Simulation summary

| Crystal | Space group | Theory | Remark | Effective mass of electrons [m₀] |
|---|---|---|---|---|
| KCdF2Br | P4/mmm, No. 123 | DFT-HSE06 | - | 0.36 |
| BiAlF6 (bismuth aluminum fluoride) | R-3, No. 148 | DFT-r2SCAN | - | 0.97 |
| Cs2HgSnTe4 (cesium mercury tin telluride) | I-42m, No. 121 | mBJ | - | 0.36 |
| In2GaBSbP3 | Pmm2 | r2SCAN-L | - | 0.10 |
| ordered Cd0.25Mg0.75S0.25Te0.75 | R3m, No. 160 | MS0 | - | 0.21 |
| K2AcLuSe4 (potassium actinium lutetium selenide) | P2/m, No. 10 | DFT-r2SCAN | doubtful | 0.52 |
| BaSr4N2O2 | C2/m | DFT-HSE06 | - | 0.35 |
| PtPbF6 (platinum lead fluoride) | R-3, No. 148 | N12 | - | 1.40 |